Compound & Space group & Functional & Remark & Formation energy [eV/atom] \\
\hline
TaNbAu$_{8}$Ag$_{2}$ & P4/mmm, no. 123 & PET-OMat-S (machine-learned potential) & - & -0.1 \\
Li4Tl2Al2Se3S5 & P1 & r²SCAN & doubtful: it includes the strain energy of another functional's geometry & -1.1 \\